Computed values

According to HSE06, Cu on Ga's site in amorphous Ga2O3 (mean over sites) (remark: this method missed its lab check; a learned potential made the glass) has an ε$_{vert}$(0→-1) − E$_{VBM}$ of 2.61 eV, a vertical trap depth below the conduction band edge for q = 0 → -1 of 1.14 eV, an ε$_{vert}$(-1→0) − E$_{VBM}$ of 0.42 eV, a vertical trap depth below the conduction band edge for q = -1 → 0 of 3.33 eV and an ε$_{vert}$(-2→-1) − E$_{VBM}$ of 2.24 eV.
At the HSE06 level, F on N's site in amorphous Si2N2O (mean over sites) (remark: this method missed its lab check in oxides; a learned potential made the glass; often inside a band) shows an ε$_{vert}$(+1→+2) − E$_{VBM}$ of -0.19 eV and a vertical trap depth below the conduction band edge for q = +1 → +2 of 4.89 eV.
According to HSE06, a Pt interstitial (Pt$_\text{i}$) in a-La$_{18.18}$O$_{63.64}$Si$_{18.18}$ (site-to-site average) (remark: this method missed its lab check; a learned potential made the glass; only 2 of 6 sites gave a value) has an ε$_{vert}$(+4→+3) − E$_{VBM}$ of 3.80 eV and a vertical trap depth below the conduction band edge for q = +4 → +3 of 2.03 eV.
At the HSE06 level, a substitutional Cr impurity at the Si site (Cr$_\text{Si}$) in a-N$_{0.5714}$Si$_{0.4286}$ (site-to-site average) (remark: this method missed its lab check in oxides; a learned potential made the glass) shows an ε$_{vert}$(+1→0) − E$_{VBM}$ of 2.21 eV and a vertical trap depth below the conduction band edge for q = +1 → 0 of 1.96 eV.